PET-OMAD-S (machine-learned potential) predicts that a 2D sheet of cobalt ditelluride (biaxially strained in plane by +2%) has an energy difference ΔE with respect to the unstrained lattice of 4.106 meV per atom and an average in-plane stress (tensile positive) of 0.793 N/m.